Computed values

Mo2AsP3 (Cm)
functional: GGA-PBEsol
mean distance from P to its 6 nearest neighbours: 2.552 Å
mean distance from As to its 6 nearest neighbours: 2.528 Å

CoNiAsP (Pmm2)
functional: GGA-PBEsol
mean distance from P to its 6 nearest neighbours: 2.322 Å

TaWMoAsP2 (Cm)
functional: DFT-LDA
mean distance from P to its 6 nearest neighbours: 2.476 Å
mean distance from As to its 6 nearest neighbours: 2.518 Å

Ta3Nb3AsP5 (Cm)
functional: r2SCAN meta-GGA
mean distance from P to its 6 nearest neighbours: 2.542 Å
mean distance from As to its 6 nearest neighbours: 2.600 Å

Nb2Ta2PN3 (C2, #5)
functional: GGA-PBEsol
mean distance from P to its 6 nearest neighbours: 2.361 Å
mean distance from N to its 6 nearest neighbours: 2.288 Å

Ta2AsP (Amm2)
functional: GGA-PBEsol
mean distance from P to its 6 nearest neighbours: 2.531 Å

ordered HfNi4As0.5P1.5 (Amm2, #38)
functional: r2SCAN meta-GGA
mean distance from P to its 6 nearest neighbours: 2.244 Å